AM05 run on orthorhombic MoPt3 (Pmmn) finished: D(E) averaged from about 0.2 eV below to about 0.2 eV above EF = 0.722 states/eV per atom
r2SCAN+rVV10 run on η-AuSn4 (Ccce), +3% uniaxial deformation along [100], cell otherwise fixed finished: D(E) averaged from about 0.2 eV below to about 0.2 eV above EF = 0.435 states/eV per atom
DFT-LDA run on Ta3Ti3Ge2Si (P-62m), on the lattice of Zr3Ti3Ge2Si finished: D(E) averaged from about 0.2 eV below to about 0.2 eV above EF = 0.901 states/eV per atom
DFT (r2SCAN) run on V6SiAs (Pm-3) finished: D(E) averaged from about 0.2 eV below to about 0.2 eV above EF = 1.125 states/eV per atom
optB88-vdW run on tetragonal TaPd6In (P4/mmm) finished: D(E) averaged from about 0.2 eV below to about 0.2 eV above EF = 0.149 states/eV per atom
DFT (r2SCAN) run on VZrCN (R-3m), on the lattice of VTiCN finished: D(E) averaged from about 0.2 eV below to about 0.2 eV above EF = 0.380 states/eV per atom
SG4 run on Ag2AsS3 (Imm2) finished: D(E) averaged from about 0.2 eV below to about 0.2 eV above EF = 0.469 states/eV per atom
rSCAN run on ScNi5 (F-43m), +0.8% biaxial strain in the (111) plane finished: D(E) averaged from about 0.2 eV below to about 0.2 eV above EF = 1.340 states/eV per atom